Na₂NpF₈ in I4/mmm, no. 139 | r²SCAN+U | magnetization: 0.074 T
CuNi₄S₈ in F4̄3m, no. 216 | r2SCAN | magnetization: 0.031 T | electron spin polarisation at εF: 26 %
Cu₃GeO₄ in Pmn2₁, no. 31 | r²SCAN+U | magnetization: 0.13 T | electron spin polarisation at εF: -100 %
Fr₂TlCrF₆ in Fm3̄m, no. 225 | r²SCAN+U | magnetization: 0.18 T
Sc8BiSb5 in I-4 | r2SCAN | magnetization: 0.21 T | electron spin polarisation at εF: 48 %
Tutton salt Tl₂Cu(SO₄)₂·6H₂O | r2SCAN | magnetization: 0.034 T
Sc₆Fe₂Ge in Immm, no. 71 | r2SCAN | magnetization: 0.11 T | electron spin polarisation at εF: -18 %
Ce4AsP3 in Pmmm | r²SCAN+rVV10 | magnetization: 0.20 T | electron spin polarisation at εF: 86 %
V₁₅Mn in Cmmm, no. 65 | r2SCAN | magnetization: 0.074 T | electron spin polarisation at εF: -3 %
Rh₂Pd₃Pt₃ in Immm, no. 71 | r2SCAN | magnetization: 0.45 T | electron spin polarisation at εF: 1 %
Ba₈ZnGa₂ in C2/m, no. 12 | r2SCAN | magnetization: 0.023 T | electron spin polarisation at εF: 40 %
Sr₂V₃O₈ in C2/m, no. 12 | r²SCAN+U | magnetization: 0.21 T